Calculated properties

| crystal | symmetry | theory | result |
|---|---|---|---|
| Ta<sub>3</sub>VO<sub>10</sub> | Pm, #6 | SevenNet-l3i5 (machine-learned potential) | atomic volume 17.3 Å^3/atom |
| Mg2C | Fm-3m | DFT-PBEsol | lowest zone-centre optic mode frequency (negative when imaginary) 375.8 cm^-1; average ε<sub>∞</sub> 8.804; mean long-wavelength refractive index 2.967; birefringence (n<sub>e</sub> − n<sub>o</sub>) 0.000 |